compound & symmetry & case & functional & remark & result \\
\hline
inverse perovskite Ti$_3$InN & - & Si substituting for Ti, 1 in 24 & r2SCAN & - & average of the 2 shortest interatomic distances from the doping site 2.031 Å; change in cell volume per atom 0.174 % \\
MgC2 & P42/mnm & Rh substituting for Mg, 1 in 16 & HSE06 & doubtful: the cell's symmetry or starting geometry may have kept it from a lower structure & average of the 2 shortest interatomic distances from the doping site 2.025 Å \\
2H-BaNiO3 & P63/mmc & Si substituting for O, 1 in 18 & r2SCAN & - & average of the 2 shortest interatomic distances from the doping site 1.575 Å; change in cell volume per atom 5.161 % \\
cinnabar HgTe & - & Co substituting for Hg, 16.7% Co & PBEsol & - & average of the 2 shortest interatomic distances from the doping site 2.634 Å; change in cell volume per atom -9.636 % \\
anti-ReO3 Cu$_3$N & - & Na substituting for Cu, 1 in 24 & r2SCAN & - & average of the 2 shortest interatomic distances from the doping site 2.108 Å; change in cell volume per atom 2.126 % \\
Rb$_2$CaZnF$_6$ & Fm$\bar{3}$m & Br substituting for F, 1 in 24 & r2SCAN & - & average of the 2 shortest interatomic distances from the doping site 2.481 Å; change in cell volume per atom 4.771 % \\
S & P3$_2$21 & Cd on a lattice site (site 1 of 2), 11.1% Cd & r2SCAN+D3(BJ) & - & average of the 2 shortest interatomic distances from the doping site 2.466 Å \\
CuHgF$_5$ & P$\bar{1}$ & Br substituting for F (next to 2 Cu), 1 in 20 & PBEsol & - & average of the 2 shortest interatomic distances from the doping site 2.383 Å; change in cell volume per atom 3.668 % \\
cubic BaMoO$_3$ & - & As substituting for O, 1 in 24 & r2SCAN & doubtful: the cell's symmetry or starting geometry may have kept it from a lower structure & average of the 2 shortest interatomic distances from the doping site 2.235 Å; change in cell volume per atom 4.031 % \\